## Mg3AlCd3 (Cm)
optB86b-vdW results
remark: doubtful: it includes the strain energy of another functional's geometry
ΔE_mix vs. C2/m Mg3Al4 and C2/m Mg3Cd4: 17.25 meV/atom